| Formula | Symmetry | System | Functional | Remark | Result |
|---|---|---|---|---|---|
| B at the Σ9 (221)[1-10] symmetric tilt grain boundary in bcc Mo | - | one solute atom per 0.89 nm² | GGA-PBEsol | only its sign in r2SCAN was checked against measurements | Rice-Wang ΔW_sep per solute, no solute migration to a better surface site after cleavage (< 0 embrittling) 0.73 eV |
| Y2Rh3Ge | R-3m | - | r2SCAN with spin–orbit coupling | not checked against measurements | areal ballistic conductance for transport normal to the (0001) plane 0.750 ×10¹⁵ S/m²; areal ballistic conductance for transport normal to the (10-10) plane 0.434 ×10¹⁵ S/m²; areal ballistic conductance for transport normal to the (11-20) plane 0.419 ×10¹⁵ S/m²; areal ballistic conductance for transport normal to the (10-11) plane 0.493 ×10¹⁵ S/m²; ⟨G/A⟩ in the ballistic limit, averaged over all plane normals 0.552 ×10¹⁵ S/m² |
| reaction of adsorbed Hf(NH2)I2 to give adsorbed Hf(HI)(NH)I on a slab of HfN(100) terminated by Hf/N | - | - | optB88-vdW//rev-vdW-DF2 | this method puts whole depositions too far uphill; the program warned about an electronic state | ΔE_r (each adsorbed species calculated separately) 2.10 eV |
| (Sr, Ge)-codoped w-GaN with Sr on 8.33% and Ge on 8.33% of cation sites | - | cell and ions relaxed to zero stress, single Ga40Sr4Ge4N48 SQS cell | r2SCAN+rVV10 | - | mean Ga charge state from Bader partitioning, positive for electron loss 1.65 e; mean Sr charge state from Bader partitioning, positive for electron loss 1.44 e; mean Ge charge state from Bader partitioning, positive for electron loss 2.04 e; mean N charge state from Bader partitioning, positive for electron loss -1.66 e |
| SiI2OH adsorbed on Mo/Si-terminated tetragonal MoSi2(110) | - | - | rev-vdW-DF2 | this method missed its lab check | ΔE_f [H2O(g)/SiH4(g)/HI(g)/H2(g) reference] -4.86 eV |
| MeOH adsorbed on θ-TaN(0001), with a full layer of NH in the places of the next N | - | not dissociated, surface concentration 1.12E14 cm-2 | r2SCAN+rVV10 | an idealized termination | O-H(ads)···N hydrogen bond length (shortest, H···N) 2.29 Å; largest change in d(C–H) from the free to the adsorbed molecule 0.010 Å; largest change in d(O–H) from the free to the adsorbed molecule 0.010 Å; largest change in d(C–O) from the free to the adsorbed molecule -0.005 Å |
| two-atom system of uncharged Cr and Xe in free space | - | lowest state identified, spin-unrestricted SCF | scalar-relativistic LDA | unlike r2SCAN's | number of spin-up minus spin-down electrons with the atoms 2 Å apart 4 |
| SiH3(NiPr2) adsorbed on β-Si3N4(0001) with 6.0 F and 6.0 NH per nm² | - | coverage 0.67 per nm², intact | HSE06-D3//r2SCAN+rVV10 | not checked against measurements | adsorbate binding energy E_b (more negative = stronger binding) -0.63 eV |
| post-reaction complex for the gas-phase ligand metathesis IrCl3 + Si2H6 → IrHCl2 + SiH3SiH2Cl | - | spin triplet | ωB97X-D3(BJ) | - | Si-Cl internuclear distance for the bond formed in going from reactants to products 2.09 Å; bond order (Mayer) of the Si–Cl bond formed on going from reactants to products 1.01 |
| gaseous SiH3Cl | - | name: chlorosilane | ωB97M-V//ωB97X-D3(BJ) | the ion is at best metastable | Si(3p) character of the attached electron's orbital at the anion's equilibrium geometry 53 %; Cl(3p) character of the attached electron's orbital at the anion's equilibrium geometry 19 %; Si(3s) character of the attached electron's orbital at the anion's equilibrium geometry 14 %; H(1s) character of the attached electron's orbital at the anion's equilibrium geometry 9 %; rms radius of the added electron's orbital at the anion equilibrium geometry 2.0 Å |
| aluminium antimonide (AlSb) | - | H atom occupying a Sb lattice site (H_{Sb}), using elemental reference phases for the atomic chemical potentials | HSE | not checked against measurements | E_form (E_F at midgap) 3.40 eV; most stable charge state with the Fermi level at midgap 0.00 e; charge-state +2 formation energy (E_F at the VB maximum) 2.42 eV; charge-state 0 formation energy (E_F at the VB maximum) 3.40 eV; charge-state -2 formation energy (E_F at the VB maximum) 5.33 eV |
| clean C54-TiSi2(001) | - | surface Si atom (bonded to Si and 3 Ti, and to C of the adsorbate; 0.1 Å above the adsorbate-free surface's top heavy atom) beside intact adsorbed W(CO)6, 0.64 nm⁻² coverage | r2SCAN+rVV10 | the thin slab distorts; the surface is metastable, as it has a lower form; at best metastable, as a reacted form is lower | r(Si-Si) 2.56 Å; Si-Ti bond length (min) 2.64 Å; d_max(Si–Ti) 2.89 Å; surface–adsorbate Si–C bond length 1.93 Å |
| Ni(CH3N(CH3)CH2CHN(CH3)CH3)* on Ni(111) | - | - | rev-vdW-DF2 | - | net Bader charge of the adsorbate 0.41 e; ΔΦ_ads at an area of 0.85 nm² per adsorbate -2.06 eV; harmonic ν_max of the adsorbate 3044 cm⁻¹ |
| Cl atom transfer from adsorbed SiHCl3 to the Si-terminated Mo5Si3(110) surface, leaving SiHCl2* | - | - | optB88-vdW//rev-vdW-DF2 | the same calculation in rev-vdW-DF2 missed its lab check | reaction barrier measured from the adsorbed reactant 0.40 eV; TS energy vs. gas-phase reactant -0.07 eV |
| gas-phase process Fe(CO)4(OH2)⁻ → Fe(CO)4⁻ + H2O (parent anion made up of loosely bound fragments) | - | - | ωB97M-V//ωB97X-D3(BJ) | not checked against measurements; the double hybrid and the other functionals disagree | dissociation energy at 0 K 0.29 eV |
| interstitial H near the interface of SiO2 on Si(111) | - | 2.0 Å into the amorphous SiO2 from interface 2, bonded to 1 O at charge +1, bonded to 1 H at charge -1 | TASK | one site in one model; the defect moves or rebonds away from this site; the same calculation in HSE06 missed its lab check | defect effective U parameter centered on charge state 0 0.84 eV |
| single Ir adatom on Ir(111) with 25% of the surface-layer atoms replaced by Pd | - | - | transition-state theory on r2SCAN+rVV10 | not checked against measurements; the added element's arrangement is assumed; the prefactor is assumed, and may be tenfold off | k_ex per path, adatom ↔ surface atom (T = 25 °C) 5.1e-13 s⁻¹; k_ex per path, adatom ↔ surface atom (T = 100 °C) 4.9e-08 s⁻¹; k_ex per path, adatom ↔ surface atom (T = 250 °C) 0.023 s⁻¹; k_ex per path, adatom ↔ surface atom (T = 400 °C) 33 s⁻¹ |
| one Sb interstitial in organosilicate glass (SiCOH) with one CH3 per Si | - | total charge 0, sample mean over the set of cells | HSE06 on r2SCAN geometries | not checked against measurements; the glass is a bond-switching model; an electronic state is unsure | energy barrier to migrate 10 Å from the most stable site 2.13 eV |
| ZrO2 in the polar orthorhombic Pca2_1 structure with Gd replacing 6.25% and Sc replacing 6.25% of the cations, charge-balanced by vacancies on 3.12% of the O sites | - | cell and ions relaxed to zero stress, single Zr28Gd2Sc2O62 SQS cell | r2SCAN+rVV10 | a more distorted form of the stress-free polar phase is lower | unit-cell volume per cation site 34.29 Å^3; mean polar off-site displacement of the anion sublattice from fluorite 0.242 Å |
| underdense amorphous InGaZnO4 of density 5.53 g/cm³ | - | Zn atom (bonded to 3 O and 1 H; to 3 O without the defect; 1.71 Å from the defect) at an O vacancy holding two H (charge 0; as two H on metals; the missing O was bonded to 1 Ga and 2 Zn; nearest metals Zn at 1.7 Å, Ga at 2.2 Å, Zn at 2.6 Å, Zn at 3.3 Å and Ga at 3.7 Å) | r²SCAN | not checked against measurements; a learned potential made the glass; includes a lasting rearrangement of the glass; with the core hole its sign may differ | Zn 1s BE shift (initial state only) vs. mean Zn BE of the defect-free film 0.06 eV; initial-state zinc 1s core-electron binding energy minus that of the same atom without the defect -0.86 eV |
| aluminium nitride (AlN) | - | O–B defect pair (O_{N}–B_{Al}), charge -1, atom: B with 3 N at 1.66 to 1.69 Å and 2 Al at 2.19 to 2.20 Å, part of the defect | PBEsol ΔSCF on r2SCAN geometries | such values missed their lab check, which had only other elements | B 1s core-level binding energy shift relative to substitutional B on the Al site in charge state 0 -2.92 eV |
| a-SiO2 with CH3 bonded to surface Si at 4.1 groups/nm² | - | O atom (in O2; bonded to O, and to Si of the surface) of reacted O2 (turned into CH3O2 (with CH3 from the slab, on Si)), 0.69 nm⁻² coverage | r2SCAN+rVV10 | one small patch, and a learned potential made the glass; other products may be lower | r(O-O) 1.47 Å; bond length between adsorbate O and surface Si 1.66 Å; height above the topmost non-hydrogen atom of the adsorbate-free surface -0.3 Å |
| gas-phase reaction Nb(O)Et3 → Nb(O)HEt2 + C2H4 | - | - | ωB97M-V//PBE0-D3(BJ) | not checked against measurements | ΔH_rxn at 298 K 108.9 kJ/mol; free energy change ΔG for the reaction at 298 K, 1 bar 76 kJ/mol; free energy change ΔG for the reaction at 500 K, 1 bar 50 kJ/mol; free energy change ΔG for the reaction at 700 K, 1 bar 24 kJ/mol |
| cubic cadmium(II) telluride (CdTe) | F-43m | slip by 1/2[110] on the (001) plane, glide plane in the 1.64 Å interlayer gap | HSE06 on r2SCAN geometries | not checked against measurements | unstable SFE with both in-plane and out-of-plane relaxation 964 mJ/m² |
| pristine Cu(111) | - | ordered monolayer of the carboxylic acid C5H10O2 (R-COOH → RCOO* + ½ H2, R = butyl), packing density 5.21 molecules/nm², 2 per supercell | optB88-vdW on rev-vdW-DF2 geometries | not checked against measurements | average reaction energy per adsorbate (uncoated surface and gas as reference, negative = favourable) -1.10 eV |
| beta-Ga2O3 | C2/m | interstitial N, charge -1, at a 3-fold site of O, Cs symmetry, atom: the defect's N, with 1 O and 3 Ga as neighbours | r²SCAN | - | largest eigenvalue of the on-site force-constant matrix (all other atoms held fixed) 29.1 eV/Å²; self-force constant along the middle principal axis with the rest of the lattice frozen 25.3 eV/Å²; smallest eigenvalue of the on-site force-constant matrix with all other atoms held fixed 16.6 eV/Å² |
| amorphous In2O3 | - | O atom (bonded to 3 In; 1.69 Å from the defect) at interstitial H (charge -1; as a hydroxyl; nearest metals In at 2.2 Å, In at 2.4 Å, In at 2.5 Å, In at 3.0 Å and In at 3.4 Å) | HSE06 on r2SCAN geometries | such values missed their lab check; a learned potential made the glass; it may ionize in a larger cell; metals trap two of the electrons, and in HSE06 such forms are almost never as stable as charge +1 | ¹⁷O C_Q 5.93 MHz |
| gaseous Ti(C8H16O2S)2 (C8H16O2S has SMILES CC(C)([O-])CSCC(C)(C)[O-]) | - | from the crystal with space group C2/c, 2 formula units per primitive cell | rev-vdW-DF2 | - | dipole moment 0.08 D; average length of the Ti–O bonds 1.825 Å |
| monoclinic HfO2 | P21/c | interstitial C, charge +3, spin 1/2, about C1 symmetry, nucleus: O with 1 C at 1.39 Å and 3 Hf at 2.24 to 2.30 Å, 1.39 Å from the atom with the most spin | DD-PBE0 on HSE06 geometries | this charge is never the stable one | ¹⁷O isotropic hyperfine coupling constant -22.8 MHz; anisotropic ¹⁷O hyperfine coupling constant b (A∥ = a + 2b) -13.4 MHz; nuclear quadrupole coupling constant of ¹⁷O -7.52 MHz; spin-up minus spin-down electron count in the atom's Voronoi cell 0.072 electrons |
| monoclinic Hf0.5Zr0.5O2 (P21/c) with uncompensated O vacancies on 1.56% of O sites | - | film constrained in plane to the (001) net of the polar phase, biaxially strained by +2%, own lowest-energy orientation, alloy modeled by one Hf16Zr16O63 SQS | r²SCAN | not checked against measurements | short lattice constant of the pseudocubic cell 5.148 Å; middle pseudocubic lattice parameter 5.153 Å; longest pseudocubic axis 5.369 Å |
| amorphous multicomponent oxide with In, Ga and Zn cations in a mole ratio of 1:1:2 | - | In atom (with a share of the trapped electrons; neighbours O at 2.18, 2.19, 2.31 and 2.32 Å; nearest metal In at 2.89 Å; 3.76 Å from the defect) at interstitial H (charge -1; as a hydroxyl; nearest metals Ga at 2.3 Å, Zn at 2.4 Å, Zn at 2.5 Å, Zn at 2.5 Å and In at 3.1 Å) | r²SCAN | such values missed their lab check, which had only other elements; a learned potential made the glass; it may ionize in a larger cell; metals trap two of the electrons, and in HSE06 such forms are almost never as stable as charge +1 | indium-115 quadrupolar coupling C_Q -274 MHz; η_Q 0.16 |
| missing O atom near the interface of amorphous SiO2 with amorphous InGaZnO4, atomistic model 2 | - | 5.4 Å into the amorphous SiO2 from interface 1, total charge 0, reaction: Si-Si + H2O → Si-OH + H-Si | HISS | one path at one site in one model; may include a change elsewhere in the stack; not checked against measurements | relative energy of the initial state (zero: separated neutral site and H2O gas molecule) -0.38 eV; relative energy of the transition state (zero: separated neutral site and H2O gas molecule) 2.33 eV; energy of the final state with respect to the neutral site plus free H2O -0.46 eV |